{"formula": "SrLaMnO₄", "sg": "I4mm", "xc": "r²SCAN+U", "ΔHf [eV/atom]": -3.0}